LaGaTe2 in Cmcm
functional: r2SCAN+rVV10
elastic shear modulus: 23 GPa
tensile modulus: 60 GPa

rhombohedral Sr4PtO6 in R-3c
functional: r2SCAN+rVV10
elastic shear modulus: 58 GPa
tensile modulus: 147 GPa

cubic LiMgPtGe in F-43m
functional: GGA-PBEsol
elastic shear modulus: 39 GPa
tensile modulus: 104 GPa

YTh3 in C2/m
functional: r2SCAN+rVV10
elastic shear modulus: 33 GPa
tensile modulus: 81 GPa

orthorhombic LaRh3Sb2 in Pnma
functional: r²SCAN
elastic shear modulus: 25 GPa
tensile modulus: 70 GPa

cubic Mg2PdIn in F-43m
functional: r²SCAN
elastic shear modulus: 20 GPa
tensile modulus: 56 GPa

monoclinic KSnO2 in P21/c
functional: r2SCAN+rVV10
elastic shear modulus: 15 GPa
tensile modulus: 37 GPa

monoclinic Hf3CuSi3 in C2/m
functional: r²SCAN
elastic shear modulus: 102 GPa
tensile modulus: 253 GPa